Calculations on CaMg3N6Ta2 (#12) with DFT (r2SCAN) yield a mean net atomic charge of Ca from Bader analysis of 1.41 e, a mean net atomic charge of Mg from Bader analysis of 1.72 e, a mean net atomic charge of Ta from Bader analysis of 2.55 e and a mean net atomic charge of N from Bader analysis of -1.95 e.
With r2SCAN+U, we obtain for ClCs2I5Pu (#8) a mean net atomic charge of Cs from Bader analysis of 0.86 e, a mean net atomic charge of Pu from Bader analysis of 1.93 e, a mean net atomic charge of I from Bader analysis of -0.60 e and a mean net atomic charge of Cl from Bader analysis of -0.68 e.
With DFT (r2SCAN), we obtain for Mn3NiRh12 (P4/mmm) a mean net atomic charge of Mn from Bader analysis of 0.92 e, a mean net atomic charge of Ni from Bader analysis of 0.28 e and a mean net atomic charge of Rh from Bader analysis of -0.25 e.
With DFT (r2SCAN), we obtain for Sc8Al2Sn (C2/m) a mean net atomic charge of Al from Bader analysis of -2.14 e and a mean net atomic charge of Sn from Bader analysis of -2.25 e.
With DFT (r2SCAN), we obtain for Gd2CuSi3 (Fmmm) a mean net atomic charge of Gd from Bader analysis of 1.51 e, a mean net atomic charge of Cu from Bader analysis of -0.73 e and a mean net atomic charge of Si from Bader analysis of -0.76 e.
Calculations on CdSe6Tl2U2 (#12) with r2SCAN+rVV10 yield a mean net atomic charge of Tl from Bader analysis of 0.59 e, a mean net atomic charge of Cd from Bader analysis of 0.90 e, a mean net atomic charge of U from Bader analysis of 1.94 e and a mean net atomic charge of Se from Bader analysis of -0.99 e.
With DFT (r2SCAN), we obtain for MnPd2Pt5 (#139) a mean net atomic charge of Mn from Bader analysis of 1.14 e, a mean net atomic charge of Pd from Bader analysis of 0.09 e and a mean net atomic charge of Pt from Bader analysis of -0.26 e.
With DFT (r2SCAN), we obtain for AuLa4Rh3 (#25) a mean net atomic charge of La from Bader analysis of 1.33 e, a mean net atomic charge of Rh from Bader analysis of -1.34 e and a mean net atomic charge of Au from Bader analysis of -1.31 e.